DFT results

(10-11)-oriented Y4Ba3O9 surface (R32, No. 155), O-terminated, with O and Ba beneath, from the bulk band edges by r2SCAN => EA 0.9 eV